1. Mo8Cr (#139), (110) facet, 13.1 Å thick: DFT (r2SCAN) mean nearest-neighbour (NN) spacing 2.628 Å, slab thickness between the outermost nuclei 10.84 Å, shortest interatomic distance 2.573 Å
2. Sc6Ag5Sn, (001) film, about 7 Å thick ({110} on the underlying cubic axes), with Mg for the outermost Ag: DFT-PBEsol mean nearest-neighbour (NN) spacing 2.915 Å, thickness d from the bottommost to the topmost atom 5.760 Å, distance from a substituted site to the nearest host atom in the film 2.984 Å